* Ac3InGa5O14 [P321]: r2SCAN meta-GGA computed bandgap energy 0.0 eV
* MgFeCrO4 [P4122]: r²SCAN+U E$_{form}$ -2.4 eV/atom
* monoclinic CsRbMgPb intermetallic [P2$_1$/m]: r²SCAN shifted to the HSE06 gap+SOC static index of refraction (electronic only) 3.55, ε$_{inf}$ 12.6, 589 nm refractive index 2.69, birefringence in the long-wavelength limit 0.706, birefringence at 589 nm 0.529, threshold energy for direct absorption of 1 per micrometer 0.56 eV
* Y2FeIn [P4/mmm]: r2SCAN meta-GGA In quadrupolar coupling magnitude 193 MHz, highest NQR transition frequency for In 32.1 MHz
* monoclinic barium copper niobium oxide Ba$_3$CuNb$_2$O$_9$ [C2/m]: r²SCAN+U Nb quadrupolar coupling magnitude 7.62 MHz, highest NQR transition frequency for Nb 1.19 MHz
* orthorhombic La$_3$Co$_2$Ga$_9$ intermetallic [Immm]: r2SCAN meta-GGA maximum local spin magnetic moment μ$_{spin}$ within a sphere 1.51 Bohr magnetons
* tetragonal barium platinum germanide BaPt$_2$Ge$_2$ [I4/mmm]: r2SCAN meta-GGA bandgap calculated with spin–orbit coupling (SOC) 0.00 eV
* orthorhombic La$_3$Pt$_4$Ga$_4$ intermetallic [Immm]: r2SCAN meta-GGA main component V$_{zz}$ of the EFG tensor at Ga 5.54 ×10²¹ V/m², asymmetry parameter of the electric field gradient at Ga 0.49, Ga quadrupolar coupling magnitude 22.9 MHz, highest NQR transition frequency for Ga 11.9 MHz